Simulation summary

Q: What does PBE give for a P atom occupying a C lattice site (site 2 of 5) in carborundum (space group P3m1) (1-in-20 replacement)?
A: The lattice constant a is 3.124 Å, the lattice constant c is 12.78 Å, the mean distance from the doped site to its 4 nearest neighbours is 2.167 Å and the change in volume per atom is 2.909 %.

Q: What does r²SCAN+D3(BJ) give for a Si atom occupying an In lattice site in ordered In₀.₂₅Ga₀.₇₅Te₀.₅Se₀.₅ (space group P3m1) (1-in-4 replacement)?
A: The lattice constant a is 3.980 Å, the lattice constant c is 16.51 Å, the mean distance from the doped site to its 4 nearest neighbours is 2.383 Å and the change in volume per atom is -1.259 %.

Task: estimate the PBEsol result for a H atom occupying a C lattice site (site 5 of 5) in C₅Si₇ (space group P3m1) (20% H-doped).
Answer: lattice constant a 3.124 Å, lattice constant c 17.73 Å, mean distance from the doped site to its nearest neighbour 1.120 Å and change in volume per atom 6.975 %

Task: estimate the PBE result for SnGeSi (space group Cm).
Answer: lattice constant a 13.92 Å, lattice constant b 4.208 Å, lattice constant c 5.959 Å, density 4.613 g/cm³, mean distance to the nearest neighbour 2.481 Å and β of the conventional cell 115.2 °